{"formula": "bare Cu(111)", "case": "reaction [C5H4N]* + Ru(chd)(CO)3 → [C5H4N]Ru(chd)(CO)2* + CO (Ru(chd)(CO)3 = tricarbonyl(1,3-cyclohexadiene)ruthenium) at a full inhibitor layer of pyridine (bound by pyridine → C5H4N* + ½ H2; 4.7 per nm²), 1.48 nm² cell, gas at 10 Pa", "xc": "transition-state theory on rev-vdW-DF2//r2SCAN+rVV10", "remark": "not checked against measurements; a surface atom is drawn up, over an unknown barrier; from a constrained structure, not a true saddle; with estimated vibrations", "Arrhenius activation energy Ea with the adsorbed state as initial state, T = 250 °C [eV]": 3.25, "log k (base 10, k in s⁻¹) for the surface reaction from the adsorbed state at 250 °C": -17.3, "log10 of the reaction probability at 250 °C": -32.9}
{"formula": "HfO2 (amorphous, 6.7 surface F per nm²)", "case": "reaction MoO2Cl2 → MoO2Cl* + Cl* (with one of the surface's O pulled off it and onto the Mo in the product's settled form), 1.19 nm² supercell, gas pressure 10 Pa", "xc": "transition-state theory on optB88-vdW//r2SCAN+rVV10", "remark": "r2SCAN+rVV10 missed its lab check on sticking probabilities; one patch of a glass that a learned potential made; the slab has a lower form", "lg(k_rev/s⁻¹), T = 250 °C": 2.3}
{"formula": "clean TiN(100)", "case": "reaction [C2F3O2]* + Mo(CO)6 → [C2F3O2]Mo(CO)5* + CO at a full inhibitor layer of CF3COOH (bound by CF3COOH → C2O2F3* + ½ H2; 5.6 per nm²), less one molecule per cell,, surface cell area 1.78 nm²", "xc": "r2SCAN+rVV10", "remark": "not checked against measurements; from a constrained structure, not a true saddle", "energy of the transition state with respect to the separated reactants [eV]": 4.01, "reaction barrier from the adsorbed state [eV]": 4.77}
{"formula": "amorphous MoO3 with 4.1 OH per nm² (a model of molybdenum's native oxide)", "case": "reaction Ru(EtCp)2 → C14H17Ru* + H* (by C-H scission; Ru(EtCp)2 = bis(ethylcyclopentadienyl)ruthenium) at a full inhibitor layer of bis(dimethylamino)dimethylsilane (bound by SiMe2(NMe2)2 + H* → SiC4H12N* + C2H7N; 2.0 per nm²), less one molecule per cell,, 1.46 nm² cell, gas at 10 Pa", "xc": "transition-state theory on r2SCAN+rVV10", "remark": "not checked against measurements; from a constrained structure, not a true saddle; one patch of a glass that a learned potential made; the adsorbed precursor is ionized, so this holds only at about one per cell; the product can fall back, so it assumes a further step that takes 1 s; with estimated vibrations", "log10 of the site-normalised net rate (s⁻¹) at 150 °C, parallel reactions not considered": -5.9, "log10 of the site-normalised net rate (s⁻¹) at 250 °C, parallel reactions not considered": -7.4, "log10 of the site-normalised net rate (s⁻¹) at 350 °C, parallel reactions not considered": -8.4}
{"formula": "model native oxide of W: a-WO3, 4.1 OH nm⁻²", "case": "reaction Ru(chd)(CO)3 → C9H7O3Ru* + H* (by C-H scission; Ru(chd)(CO)3 = tricarbonyl(1,3-cyclohexadiene)ruthenium), surface cell area 1.46 nm²", "xc": "rev-vdW-DF2//r2SCAN+rVV10", "remark": "r2SCAN+rVV10 missed its lab check on barriers; a higher saddle may lie on the way; an unconfirmed saddle; one patch of a glass that a learned potential made", "reaction barrier from the adsorbed state [eV]": 2.03, "energy of the transition state with respect to the separated reactants [eV]": 1.39}
{"formula": "bare W(110)", "case": "reaction [C3H2N2]H* + MoCl5 → [C3H2N2]MoCl4* + HCl at a full inhibitor layer of imidazole (bound by imidazole → C3H3N2* + ½ H2; 6.1 per nm²), 1.48 nm² cell, gas at 10 Pa", "xc": "transition-state theory on r2SCAN+rVV10", "remark": "not checked against measurements; each molecule is taken to wait as the bound ion; from a constrained structure, not a true saddle; with estimated vibrations", "lg(k_rev/s⁻¹), T = 400 °C": 7.0, "log10 of the reaction probability at 400 °C": 0.0}
{"formula": "bare Ru(0001) surface", "case": "reaction [C6H12BO2]* + Ru(EtCp)2 → EtCp* + [C6H12BO2]Ru(EtCp)* (Ru(EtCp)2 = bis(ethylcyclopentadienyl)ruthenium) at a full inhibitor layer of pinacolborane (bound by HBpin → BC6H12O2* + ½ H2; 2.5 per nm²), 1.57 nm² supercell, gas pressure 10 Pa", "xc": "transition-state theory on r2SCAN+rVV10", "remark": "not checked against measurements; from a constrained structure, not a true saddle; the final products' energy is unknown; with estimated vibrations", "log10 of the site-normalised net rate (s⁻¹) at 150 °C, parallel reactions not considered": -64.7, "log10 of the site-normalised net rate (s⁻¹) at 250 °C, parallel reactions not considered": -52.7, "log10 of the site-normalised net rate (s⁻¹) at 350 °C, parallel reactions not considered": -44.4}
{"formula": "OH-terminated amorphous SiO2 (4.1 OH nm⁻²)", "case": "reaction O-H* + Ru(tmm)(CO)3 → O-Ru(CO)3(tmm·H)* (Ru(tmm)(CO)3 = tricarbonyl(trimethylenemethane)ruthenium) at a full inhibitor layer of 1,3-diisopropylimidazol-2-ylidene (bound by IiPr + H* → C9H17N2*; 0.7 per nm²), 1.45 nm² supercell, gas pressure 10 Pa", "xc": "transition-state theory on optB88-vdW//r2SCAN+rVV10", "remark": "not checked against measurements; one patch of a glass that a learned potential made; the product can fall back, so it assumes a further step that takes 1 s; the slab has a lower form; with estimated vibrations", "log10 of the site-normalised net rate (s⁻¹) at 150 °C, parallel reactions not considered": -3.7, "log10 of the site-normalised net rate (s⁻¹) at 250 °C, parallel reactions not considered": -5.5, "log10 of the site-normalised net rate (s⁻¹) at 350 °C, parallel reactions not considered": -6.9}
{"formula": "OH-terminated amorphous Al2O3 (7.2 OH nm⁻²)", "case": "reaction O-[C8H11O2Si]* + MoO2Cl2 → O-MoO2Cl* + [C8H11O2Si]Cl at a full inhibitor layer of trimethoxy(phenyl)silane (bound by SiPh(OMe)3 + H* → SiC8H11O2* + CH4O; 1.8 per nm²), less one molecule per cell,, surface cell area 1.11 nm²", "xc": "optB88-vdW//r2SCAN+rVV10", "remark": "not checked against measurements; one patch of a glass that a learned potential made; the slab has a lower form", "reaction energy from the separated reactants to the adsorbed products [eV]": -0.59}
{"formula": "Mo(110) + (2×1)-O(3-fold hollow) at θ = 1/2", "case": "reaction [C4H9S]* + Ru(EtCp)2 → EtCp* + [C4H9S]Ru(EtCp) (Ru(EtCp)2 = bis(ethylcyclopentadienyl)ruthenium) at a full inhibitor layer of butanethiol (bound by BuSH → C4H9S* + ½ H2; 5.0 per nm²), surface cell area 1.82 nm²", "xc": "r2SCAN+rVV10", "remark": "not checked against measurements; a product has no bond to the surface, and might desorb", "ΔE, separated reactants → separated products [eV]": 3.56}
{"formula": "Si0.5Ge0.5(100)-(2×1), with one H on each dimer atom", "case": "reaction Si-H* + Ru(dmbd)(CO)3 → Si-Ru(CO)3(dmbd·H)* (Ru(dmbd)(CO)3 = tricarbonyl(2,3-dimethylbutadiene)ruthenium), 1.22 nm² cell", "xc": "optB88-vdW//r2SCAN+rVV10", "remark": "r2SCAN+rVV10 missed its lab check on barriers; one random arrangement of the alloy; the saddle may be that of another motion", "reaction barrier from the adsorbed state [eV]": 1.33, "energy of the transition state with respect to the separated reactants [eV]": 0.61}
{"formula": "Si(100)-(2×1), with one OH and one H on each dimer, and every OH on the same side of the row", "case": "reaction O-H* + Hf(NMe2)4 → O-Hf(NMe2)3* + HNMe2 (Hf(NMe2)4 = tetrakis(dimethylamido)hafnium) at a full inhibitor layer of (dimethylamino)trimethylsilane (bound by SiMe3(NMe2) + H* → SiC3H9* + C2H7N; 3.4 per nm²), less one molecule per cell,, 1.18 nm² cell", "xc": "ωB97M-V//r2SCAN+rVV10", "remark": "not checked against measurements", "reaction energy from the separated reactants to the adsorbed products [eV]": -1.88, "ΔE, separated reactants → separated products [eV]": -1.70}
{"formula": "bare W2N(001) with the tetragonal β-Mo2N structure", "case": "full inhibitor layer of (dimethylamino)trimethylsilane (bound by SiMe3(NMe2) → SiC5H14N* + ½ H2), 1.46 nm² slab cell, inhibitor loading 2.0 molecules/nm²", "xc": "r2SCAN+rVV10", "remark": "this method missed its lab check on layers' densities and losses; the slab has a lower form", "total reaction energy of the layer divided by its number of molecules [eV]": -1.84}